Computed values

Calculations on BaNiF5 in P42/mmc with r²SCAN+U yield a total magnetic moment per atom of 0.0 μ_B/atom.
With r2SCAN, we obtain for RbGdHgS₃ in Cmcm a total magnetic moment per atom of 0.0 μ_B/atom.
With r²SCAN+U, we obtain for MnHAsO₄ in P2₁/m a total magnetic moment per atom of 0.0 μ_B/atom.
Calculations on TiMn₂N in P4/nmm with r²SCAN+rVV10 yield a total magnetic moment per atom of 0.1 μ_B/atom.
With r²SCAN+rVV10, we obtain for BaLuCuTe3 in Cmcm a total magnetic moment per atom of 0.0 μ_B/atom.
Calculations on Rh₆Ge₂B in P-62m with r2SCAN yield a total magnetic moment per atom of 0.0 μ_B/atom.
Calculations on PaB₄ in P4/mbm with PBE yield a total magnetic moment per atom of 0.0 μ_B/atom.
Calculations on Ru₂MnIn in Fm-3m with r2SCAN yield a total magnetic moment per atom of 0.0 μ_B/atom.
With r2SCAN, we obtain for MnFeGe in P4/nmm a total magnetic moment per atom of 1.8 μ_B/atom.
With r²SCAN+rVV10, we obtain for TiNbC in P3m1 a total magnetic moment per atom of 0.2 μ_B/atom.
Calculations on KNaCo2O4 in I-4 with r²SCAN+U yield a total magnetic moment per atom of 0.0 μ_B/atom.
With PBE, we obtain for CsBaLuI₆ in R3 a total magnetic moment per atom of 0.0 μ_B/atom.
With HSEsol, we obtain for La₂SnTe₃ in P-4m2 a total magnetic moment per atom of 0.0 μ_B/atom.
With r2SCAN, we obtain for Sc₄Zr₂Ru₂Al in Immm a total magnetic moment per atom of 0.0 μ_B/atom.
With HSEsol, we obtain for AgS in Cmce a total magnetic moment per atom of 0.0 μ_B/atom.
With r2SCAN, we obtain for β-ZnP₂ in P2₁/c a total magnetic moment per atom of 0.0 μ_B/atom.
Calculations on CsClO₄ in Cmcm with r2SCAN yield a total magnetic moment per atom of 0.0 μ_B/atom.
With r2SCAN, we obtain for NaHf₂N₃ in I4/mmm a total magnetic moment per atom of 0.0 μ_B/atom.
With r²SCAN+rVV10, we obtain for Zr₃Se₂Br₆ in P-3m1 (remark: the magnetic order is undecided) a total magnetic moment per atom of 0.1 μ_B/atom.
Calculations on PdGeF₈ in Imm2 with PBE yield a total magnetic moment per atom of 0.0 μ_B/atom.
Calculations on Zn₂Fe₃O₈ in R-3m with r²SCAN+U yield a total magnetic moment per atom of 0.9 μ_B/atom.
Calculations on MnTcI₆ in P-62m with r²SCAN+U+rVV10 yield a total magnetic moment per atom of 0.0 μ_B/atom.
Calculations on SmAg₄In in R3m with r2SCAN (remark: 4f moments left out) yield a total magnetic moment per atom of 0.0 μ_B/atom.
With r2SCAN, we obtain for BaFe₂O₂S₂ in Pmna a total magnetic moment per atom of 0.0 μ_B/atom.
With r2SCAN, we obtain for ErCl3 in R-3c (remark: 4f moments left out) a total magnetic moment per atom of 0.0 μ_B/atom.
With r²SCAN+U, we obtain for Tb₂MgCoO₆ in P2₁/c (remark: 4f moments left out) a total magnetic moment per atom of 0.0 μ_B/atom.
Calculations on Ni9Ga in Amm2 with PBE yield a total magnetic moment per atom of 0.4 μ_B/atom.
Calculations on Li₂MoO₄ in R-3 with r2SCAN yield a total magnetic moment per atom of 0.0 μ_B/atom.
Calculations on ZrNbV4 in F-43m with PBE yield a total magnetic moment per atom of 0.0 μ_B/atom.
With r2SCAN, we obtain for MgSO₄ in P3₁21 a total magnetic moment per atom of 0.0 μ_B/atom.
Calculations on Cu₃Ga₄AlO₁₂ in Cm with r2SCAN yield a total magnetic moment per atom of 0.0 μ_B/atom.
Calculations on Be4BP in I41/amd with r²SCAN+rVV10 yield a total magnetic moment per atom of 0.0 μ_B/atom.